Calculated properties

V_Al defect in the interface region of Al2O3 on Al0.25Ga0.75N(0001), d = 3.4 Å from interface 1 into Al0.25Ga0.75N, (0001) Ga-face of Al0.25Ga0.75N abutting Al2O3, NN: 4 N by HSE06 hybrid DFT (remark: one site in one model; a broken-symmetry spin state; this method missed its lab check) → +1/0 trap level above the Al0.25Ga0.75N valence band edge 0.85 eV, CTL (+1/0) depth below the Al0.25Ga0.75N CBM 2.87 eV, Fermi level above the amorphous Al2O3 VBM at which charge states +1 and 0 have equal formation energy 1.06 eV, trap depth below the conduction band of amorphous Al2O3, +1/0 transition 4.38 eV
wurtzite Al0.67Sc0.33N(0001) film sandwiched between two Mo(110) electrodes under short-circuit boundary conditions, 8 cation planes thick, ordered alloy with zigzag chains of the rarer cation, bcc Mo strained to fit the film, single domain, with 1/3 O added for each outermost cation at its top interface, polarized toward the top interface, at the interface that the polarization points toward by r²SCAN+rVV10 (remark: not checked against measurements; an interface reacted) → Al(film)–Mo(electrode) contacts per unit interface area 8.4 per nm², minimum distance between Al in the film and Mo in the electrode 2.84 angstrom, mean separation of film Al and electrode Mo atoms in contact across the interface 3.05 angstrom, Sc(film)–Mo(electrode) contacts per unit interface area 14.5 per nm², minimum distance between Sc in the film and Mo in the electrode 2.92 angstrom, mean separation of film Sc and electrode Mo atoms in contact across the interface 3.53 angstrom
hydroxylated rutile SnO2(110), with 4.7 terminal OH and 4.7 bridging OH per nm², reaction O-H* + Sn(dmamp)2 → O-Sn(dmamp)* + Hdmamp (first ligand exchange; dmamp = 1-dimethylamino-2-methyl-2-propoxo), 1.29 nm² cell by RPBE//r²SCAN+rVV10 (remark: r2SCAN+rVV10 missed its lab check on barriers; a lower path may exist; crowded by its periodic images; sensitive to the slab's thickness) → activation energy with respect to the adsorbed reactant 0.75 eV, ΔE_TS with reactants at infinite separation as reference 1.00 eV, ΔE‡_rev (adsorbed products) 0.11 eV, maximum uphill energy along the full pathway through desorption, from any state to any later one 1.00 eV
gallium zinc oxide (amorphous, 5 Ga per 1 Zn), O atom (neighbours Ga at 1.80 Å (which has 4 O), Ga at 1.85 Å (5 O), Ga at 1.88 Å (5 O)), quenched, defect-free, sample ID 4, 1 eV broadening applied, energy calibrant: measured ZnO peak by r²SCAN with a full core hole (remark: such values missed their lab check; a learned potential made the glass) → O K-edge XANES onset energy at σ = 0.25 Mb 532.98 eV, intensity-weighted mean energy of the O K-edge absorption (528–548 eV) 539.57 eV, O K-edge XANES peak energy (peak 1 of 3) 534.7 eV, energy of the 2nd of 3 maxima in the oxygen K-edge X-ray absorption spectrum 538.2 eV, O K-edge XANES peak position (peak 3 of 3) 540.9 eV
the reaction Sc(Me-amd)Cp2* → ScCp2* + Me-amd* on Al/Sc-terminated Al3Sc(111) precovered with 2.0 (Cp) per nm², 2.03 nm² cell, Me-amd: N,N'-dimethylacetamidinate by rev-vdW-DF2 (remark: this method missed its lab check on clean surfaces' barriers; the barrier may be too high, as the path starts above the reactants' lowest state; the layer rearranges into a higher form than its reference, and a lower one may exist; DFT didn't follow the whole path; the clean surface's value is doubtful; it binds differently on the clean surface) → ΔE_TS relative to the clean surface (gas-phase reference for both) 2.65 eV
H/GaN(0001), reaction SiH2Cl2(g) + H* → SiH2Cl* + HCl(g) (exchange with a surface group; the molecule's Cl atom bonds to the surface group's H atom, and the rest of the molecule stays on the surface) at a surface Ga atom, 75% H coverage of the top-layer atoms, lateral cell area 1.05 nm² by transition-state theory on r²SCAN+rVV10 (remark: not checked against measurements; the products lie above the transition state) → log10 of the reaction rate per free site in s⁻¹ from the gas at 1 Torr and 700 °C 0.6, log10 of the reaction rate per free site in s⁻¹ from the gas at 1 Torr and 900 °C 0.9, log10 of the reaction rate per free site in s⁻¹ from the gas at 1 Torr and 1100 °C 1.1, log10[k(700 °C)/s⁻¹], starting from an intermediate 7.1, log10[k(900 °C)/s⁻¹], starting from an intermediate 8.0, log10[k(1100 °C)/s⁻¹], starting from an intermediate 8.7
MoO2Cl + GeH3Cl abstraction channel of the gas-phase MoO2Cl2 + GeH3 reaction by r²SCAN-D4//ωB97X-D3(BJ) (remark: the same calculation in ωB97M-V missed its lab check on activation energies; the saddle lies below the separated products; part of the path wasn't followed, so the barrier may be higher) → transition-state enthalpy at 298 K (relative to the separated reactants, doublet path) -8.7 kJ/mol
(0001) surface of β-Si3N4 bearing 6.0 NH2 and 6.0 NH per square nanometer, band of the symmetric N-H stretch of weakly hydrogen-bonded NH2 bonded to Hf and Si (one mode per cell) at the reacting site after the step N-H* + HfBr4 → N-HfBr3* + HBr, supercell cross-section 1.5 nm² by r²SCAN+rVV10 (remark: not checked against measurements; the product may have lower forms) → IR intensity per cell from the dynamic dipole normal to the surface 0.0 km/mol
gaseous Ge(CH2SiMe3)Cl3, name: trichloro(trimethylsilylmethyl)germane by binary-encounter-Bethe (BEB) theory on G0W0 levels//ωB97X-D3(BJ) (remark: not checked against measurements) → incident electron energy at maximum ionization cross section 68 eV
C at the fcc Au Σ5 (310)[001] symmetric tilt GB, 1 solute atom per 0.54 nm² by DFT (PBEsol) (remark: the same calculation in r2SCAN missed its lab check) → energy change on moving the solute from an interstitial site in bulk Au to the most stable segregation site -1.01 eV
dissociation of adsorbed CH2CHCHCH2 into adsorbed CH2CHCHCH and H on Rh(100) by RPBE//rev-vdW-DF2 (remark: not checked against measurements) → reaction energy at infinite separation of the adsorbed species 0.16 eV
amorphous Al2O3 with 7.2 OH per nm², Si atom (in a molecule with no bond to the surface; bonded to 3 H and N; one of 3 alike) of intact adsorbed trisilylamine, coverage 0.90 per nm² by PBEsol ΔSCF on r²SCAN+rVV10 geometries (remark: its lab check passed, but had no case like this; one small patch, and a learned potential made the glass; the surface is metastable, as it has a lower form) → Si 2p3/2 core-level binding energy (CLBE, from the surface's pre-adsorption vacuum level, aligned to one measured peak) 105.71 eV